Crystal & System & Theory & Remark & Result \\
\hline
gas-phase reaction NbI → Nb + I & - & ωB97M-V//PBE0-D3(BJ) & not checked against measurements; spin-orbit coupling is treated only roughly & bond dissociation enthalpy at 298 K 291.3 kJ mol⁻¹; Δ$_r$G (298 K, 1 bar) 264 kJ mol⁻¹; Δ$_r$G (500 K, 1 bar) 246 kJ mol⁻¹; Δ$_r$G (700 K, 1 bar) 227 kJ mol⁻¹ \\
gas-phase reaction Hf(OH)(OMe)3 → Hf(OH)(OMe)2 + OMe & - & PBE0-D3(BJ) & not checked against measurements & bond dissociation enthalpy at 298 K 462.5 kJ mol⁻¹; ΔS of reaction at T = 298 K and p = 1 bar 163 J/(mol K) \\
gas-phase reaction Fe(EtCp)2 → Fe(EtCp) + EtCp & - & ωB97M-V//PBE0-D3(BJ) & not checked against measurements; unsure, as CCSD(T) disagrees; a ground state's spin is unsure & bond dissociation enthalpy at 298 K 422.4 kJ mol⁻¹; Δ$_r$G (298 K, 1 bar) 349 kJ mol⁻¹; Δ$_r$G (500 K, 1 bar) 298 kJ mol⁻¹; Δ$_r$G (700 K, 1 bar) 248 kJ mol⁻¹ \\
gas-phase reaction MoCp(CO)2(NO) → Mo(CO)2(NO) + Cp & - & r2SCAN-D4//PBE0-D3(BJ) & not checked against measurements & bond dissociation enthalpy at 298 K 471.7 kJ mol⁻¹ \\
gas-phase reaction NbF4(NHMe) → NbF4 + NHMe & - & ωB97M(2)//PBE0-D3(BJ) & not checked against measurements & bond dissociation enthalpy at 298 K 331.4 kJ mol⁻¹ \\
gas-phase reaction TaCl3(NMe2)2 → TaCl2(NMe2)2 + Cl & - & CCSD(T)//PBE0-D3(BJ) & - & bond dissociation enthalpy at 298 K 372.2 kJ mol⁻¹ \\
the gas-phase reaction GaMe2(NEtMe) → GaMe2 + NEtMe & - & r2SCAN-D4//PBE0-D3(BJ) & not checked against measurements & bond dissociation enthalpy at 298 K 308.0 kJ mol⁻¹ \\
gas-phase reaction SiMe3Cl → SiMe3 + Cl & - & ωB97M(2)//PBE0-D3(BJ) & - & bond dissociation enthalpy at 298 K 495.1 kJ mol⁻¹ \\
gas-phase reaction La(vinyl)Cl2 → LaCl2 + vinyl & - & ωB97M(2)//PBE0-D3(BJ) & not checked against measurements & bond dissociation enthalpy at 298 K 339.4 kJ mol⁻¹ \\
gas-phase reaction AlMe2(nPr) → AlMe2 + nPr & - & ωB97M(2)//PBE0-D3(BJ) & not checked against measurements & bond dissociation enthalpy at 298 K 331.7 kJ mol⁻¹ \\
the gas-phase reaction LiH → Li + H & - & ωB97M-V//PBE0-D3(BJ) & not checked against measurements & bond dissociation enthalpy at 298 K 247.4 kJ mol⁻¹; Δ$_r$G (298 K, 1 bar) 223 kJ mol⁻¹; Δ$_r$G (500 K, 1 bar) 205 kJ mol⁻¹; Δ$_r$G (700 K, 1 bar) 187 kJ mol⁻¹ \\
the gas-phase reaction GaH2(tBu) → GaH2 + tBu & - & PBE0-D3(BJ) & not checked against measurements & bond dissociation enthalpy at 298 K 249.1 kJ mol⁻¹; ΔS of reaction at T = 298 K and p = 1 bar 160 J/(mol K) \\
gas-phase reaction Cu(nacnac)2 → Cu(nacnac) + nacnac & nacnac: N,N'-dimethyl-2,4-pentanediiminato & ωB97M-V//PBE0-D3(BJ) & not checked against measurements & bond dissociation enthalpy at 298 K 255.1 kJ mol⁻¹; Δ$_r$G (298 K, 1 bar) 187 kJ mol⁻¹; Δ$_r$G (500 K, 1 bar) 140 kJ mol⁻¹; Δ$_r$G (700 K, 1 bar) 94 kJ mol⁻¹ \\
gas-phase reaction SiH2(py) → SiH2 + pyridine & py: pyridine & ωB97M(2)//PBE0-D3(BJ) & not checked against measurements & bond dissociation enthalpy at 298 K 128.7 kJ mol⁻¹ \\
the gas-phase reaction Fe(CO)4(thf) → Fe(CO)4 + THF & thf: tetrahydrofuran & PBE0-D3(BJ) & this method missed its lab check; a ground state's spin is unsure & bond dissociation enthalpy at 298 K 58.5 kJ mol⁻¹; ΔS of reaction at T = 298 K and p = 1 bar 188 J/(mol K) \\
the gas-phase reaction AsMe2(NiPr2) → AsMe2 + NiPr2 & - & PBE0-D3(BJ) & not checked against measurements & bond dissociation enthalpy at 298 K 219.7 kJ mol⁻¹; ΔS of reaction at T = 298 K and p = 1 bar 199 J/(mol K) \\